monoclinic Ge3 Mo5 Si3 Ti5 (Cm, No. 8), neutral titanium on the molybdenum site (4-fold site), 32-atom cell, from the pure elements | HSE06 (remark: doubtful: it includes the strain energy of another functional's geometry) | defect formation energy -1.08 eV